- OH-terminated α-cristobalite SiO2(101) with 4.9 single Si-OH groups per nm², band of the O-H stretch of weakly hydrogen-bonded OH bonded to Si (the higher in wavenumber of 2 such; one mode per cell) at the reacting site after the step O-SiMe3* + BCl3 → O-BCl2* + SiMe3Cl (earlier: SiMe3(NMe2) binds at O-H and loses NMe2 as HNMe2), A_cell = 1.6 nm²: DFT (PBEsol) (remark: not checked against measurements; the product may have lower forms; rough, from few k-points) infrared intensity (per cell, summed over both in-plane directions) 160 km/mol
- clean Si(001)-(2×1) surface, band of the bend of SiH bonded to C and two Si (mixed with the C-Si stretch of SiH2 bonded to C and Si; skeletal bend at C bonded to four Si; the highest in wavenumber of 3 such; one mode per cell) at the reacting site after the step Si2H6(g) → Si2H5* + H* (at the two atoms of one dimer (bare Si and bare C)), A_cell = 2.4 nm²: r2SCAN+rVV10 (remark: not checked against measurements; the product may have lower forms) infrared intensity (per cell, field normal to the surface) 2.2 km/mol